DFT results

## amorphous SiO2 with 4.1 OH groups/nm², Cl atom (in ClSi; bonded to Si) of the adsorbed product of the step O-H* + (O)2SiCl2* → (O)3SiCl* + HCl (earlier: SiCl4 binds at O-H and loses Cl as HCl, then the grafted group loses Cl as HCl to another O-H), θ = 0.69 nm⁻²
PBEsol ΔSCF on r2SCAN+rVV10 geometries results
remark: its lab check passed, but had no case like this; one small patch, and a learned potential made the glass; the surface is metastable, as it has a lower form; the product may have lower forms
Cl 2p3/2 XPS peak position on a binding-energy scale zeroed at the adsorbate-free surface's vacuum level and calibrated with one measured line: 205.73 eV